We ran BLYP on a sheet of Sb$_3$GaSe$_3$STe$_2$ (remark: doubtful: it includes the strain energy of another functional's geometry) and found that its mixing energy relative to isostructural Sb$_3$GaSe$_4$Te$_2$ and Sb$_3$GaS$_4$Te$_2$ sheets is -4.489 meV per atom.
We ran r²SCAN+D3(BJ) on a sheet of Sb$_3$GaSeS$_3$Te$_2$ (remark: doubtful: it includes the strain energy of another functional's geometry) and found that its mixing energy relative to isostructural Sb$_3$GaSe$_4$Te$_2$ and Sb$_3$GaS$_4$Te$_2$ sheets is 13.12 meV per atom.
We ran BLYP on a sheet of Sb$_3$GaSe$_2$S$_2$Te$_2$ (remark: doubtful: it includes the strain energy of another functional's geometry) and found that its mixing energy relative to isostructural Sb$_3$GaSe$_4$Te$_2$ and Sb$_3$GaS$_4$Te$_2$ sheets is 11.52 meV per atom.